Computed values

Formula & Space group & System & Functional & Remark & Result & measured \\
\hline
(11-20) MgZn3S2Se2 surface & #156 & 7.8 Å film & HSE06@PBE & - & theoretical band gap 3.45 eV & - \\
MgZnSe2 & P4/mmm & (110) surface, 10.9 Å film & GGA-PBE & - & mean distance to the nearest neighbour 2.602 Å; distance between the film's outermost nuclei 8.537 Å; shortest distance between two atoms 2.494 Å & - \\
Na4SnS4 & P-421c & (001) surface, 14.0 Å film & HSE06@PBE & - & theoretical band gap 3.00 eV & bulk Na4SnS4 (tetragonal, second modification): band gap = 3.25 eV \\
(11-20) ordered Mg0.5Cd0.5Se surface & #160 & 6.4 Å film & HSE06 & - & electron affinity 3.47 eV & - \\
PtSiSe2TeS & #8 & sheet, 2 layers & rev-vdW-DF2 & doubtful & electron affinity 5.41 eV & - \\
Cu4OSe & #215 & - & GGA-PBE & - & mean electron effective mass 0.51 m_e & - \\
Sc2InN3 & I4/mmm & (110) surface, 6.9 Å film & GGA-PBE & - & mean distance to the nearest neighbour 2.221 Å; distance between the film's outermost nuclei 4.691 Å; shortest distance between two atoms 2.182 Å & - \\
TiPdZn2 & P4/mmm & - & WC & - & density of states within about 0.2 eV of the Fermi level 0.804 states/eV per atom; mean Fermi velocity 3.430 10⁵ m/s & - \\
(010) Nb3CN2 surface & #38 & 4.6 Å film & GGA-PBEsol & - & surface energy 3.44 J/m2 & - \\
(110) ordered Sn0.5Si0.5O2 surface & #20 & 10.5 Å film & GGA-PBE & - & surface energy 0.49 J/m2 & - \\
CoNiSi4 & #12 & - & GGA-PBE & - & volume 13.0 Å³/atom & - \\
(110) IrCoAl2 surface & #123 & 8.3 Å film & CHGNet 0.3.0 (machine-learned potential) & - & surface energy 1.12 J/m2 & - \\